SevenNet-l3i5 (machine-learned potential) gives MgZrPt (space group P-62m) a second-order elastic constant C$_{11}$ of 108.3 GPa, a second-order elastic constant C$_{12}$ of 124.5 GPa, a second-order elastic constant C$_{13}$ of 110.6 GPa, a second-order elastic constant C$_{33}$ of 115.3 GPa and a second-order elastic constant C$_{44}$ of 28.09 GPa.
r2SCAN predicts that SmSeF (space group P4/nmm) (lattice parameters set to SmSF values) has a calculated electronic band gap of 0.00 eV.
HSE12s+SOC predicts that Au$_3$Sr$_4$Sb (space group I4/mmm) ((001) in-plane biaxial strain of -1%) has a volume per atom of 29.2 Å^3/atom.
rVV10 gives C$_{30}$H$_{32}$N$_2$O$_2$ (space group P$\bar{1}$) (at 3 gigapascals) (remark: doubtful: the cell isn't fully relaxed) a calculated direct band gap of 0.769 eV.
r²SCAN+D3(BJ) predicts that C$_{14}$H$_{16}$Cl$_2$N$_2$O$_6$ (space group P$\bar{1}$) (at 1 gigapascals) has a longest H bond length in the first coordination shell of 1.092 Å and a volume change of -6.286 %.
HSE06 predicts that Ca4Bi2O (space group I4/mmm) (+1.2% shear strain between [001] and [100]) has an electron band mass of 0.24 m0.
HSE06 gives RaSb$_2$O$_6$ (space group P$\bar{3}$1m) ((0001) in-plane biaxial strain of +1.5%) a cell parameter a of 5.415 Å, a unit-cell parameter c of 5.904 Å, a density of 6.265 g/cm^3, an average nearest-neighbour interatomic distance of 2.096 Å, a distance from antimony to the closest atom in its first coordination shell of 2.007 Å and a longest Sb bond length in the first coordination shell of 2.007 Å.
HISS predicts that WTaN$_2$ (space group Imm2) has a calculated electronic band gap of 0.00 eV.
EAM (force field) predicts that PdCo$_6$Fe (space group Pmm2) (remark: without LO-TO splitting) has an ω$_{max}$(Γ) of 305 cm-1.
PBEsol gives Al4Bi3Sb (space group I4mm) an E$_{form}$ of 0.08 eV/atom.
SevenNet-0 (machine-learned potential) predicts that TiNbS4 (space group C2/m) has a volume per atom of 22.9 Å^3/atom.
r²SCAN+D3(BJ) predicts that PtSnHfSe$_6$ (space group R3) has a reciprocal of the direction-averaged inverse hole effective mass of 0.560 m0.
r2SCAN predicts that Sc5HfN6 (space group C2/m) has a distance from hafnium to the closest atom in its first coordination shell of 2.219 Å and a longest Hf bond length in the first coordination shell of 2.220 Å.
BEEF-vdW predicts that SrAs4O6Br2 (space group I4/mmm) has a calculated electronic band gap of 0.00 eV.
HSE06 gives Y3GaO6 (space group Cmc21) (+1.6% uniaxial strain along [100]) a volume per atom of 13.3 Å^3/atom.
evGW@r²SCAN gives MgSbTe$_2$Br (space group C2/m) (lattice parameters set to MgSbTe$_2$I values) a calculated direct band gap of 2.202 eV.
r2SCAN predicts that Pb$_2$CaNBi (space group P4/mmm) has a density of electronic states g(E) within roughly 0.2 eV on either side of the Fermi level of 0.353 states/eV per atom.
PET-OMat-S (machine-learned potential) gives PuCaO$_4$ (space group R$\bar{3}$m) (remark: without LO-TO splitting) an ω$_{max}$(Γ) of 645 cm-1.
r2SCAN gives TaW6Cu (space group P4/mmm) an E$_{form}$ of 0.20 eV/atom.
r²SCAN0 gives C$_8$H$_4$Cr$_2$Te$_8$P$_2$ (space group Cmce) a calculated electronic band gap of 1.89 eV.
B3LYP predicts that SiSn (space group P3m1) has a calculated direct band gap of 1.437 eV.
r²SCAN+D3(BJ) predicts that C$_{28}$H$_{24}$N$_2$O$_4$S$_4$ (space group P$\bar{1}$) (at 3 gigapascals) has an electron band mass of 1.52 m0.
PET-OMAD-S (machine-learned potential) gives GeSn$_4$S$_7$Se$_3$ (space group P3m1) (remark: doubtful: it includes the strain energy of another functional's geometry) an E$_{form}$ of -0.36 eV/atom.
r2SCAN gives Ta2RuPt (space group Cmmm) (-0.8% uniaxial strain along [001]) a volume per atom of 16.0 Å^3/atom.
PBEsol+SOC predicts that alpha-Sr2VO4 (space group I4/mmm) has a total magnetic moment per atom of 0.12 μB/atom.
PBEsol predicts that Y$_3$Ba$_7$O$_2$ (space group Cmmm) has a density of electronic states g(E) within roughly 0.4 eV on either side of the Fermi level of 1.489 states/eV per atom, a G$_{VRH}$ of 12.13 GPa, a Young's modulus (Voigt–Reuss–Hill average) of 30.99 GPa, a polycrystalline Poisson's ratio ν (Hill average) of 0.277, a polycrystalline longitudinal sound velocity of 2.825 km s⁻¹ and an aggregate shear-wave velocity V$_S$ of 1.568 km s⁻¹.
LDA predicts that BiTlInCs (space group R3m) (lattice parameters set to CsLiTlBi values) (remark: doubtful: the gap is so narrow that the bands may be inverted) has an electron band mass of 0.12 m0.
r²SCAN-L predicts that SnIn$_4$Se$_8$ (space group R3m) (remark: doubtful: it includes the strain energy of another functional's geometry) has an E$_{form}$ of -0.57 eV/atom.
PBEsol gives MgGa2O4 (space group Pnma) an electron band mass of 0.26 m0.
PBEsol gives Mn2Ga3 (space group P4/m) (no spin) a cell parameter a of 6.364 Å, a unit-cell parameter c of 3.179 Å, a density of 8.228 g/cm^3 and an average nearest-neighbour interatomic distance of 2.471 Å.
rSCAN gives CoN (space group P$\bar{6}$m2) a density of electronic states g(E) within roughly 0.2 eV on either side of the Fermi level of 0.688 states/eV per atom and an average Fermi velocity of 3.351 10⁵ m/s.
r2SCAN predicts that SrAs (space group C2/m) (remark: doubtful: the average over energy may be far from the value at the Fermi level itself, and can even change the other way) has a density of electronic states g(E) within roughly 0.2 eV on either side of the Fermi level of 0.551 states/eV per atom.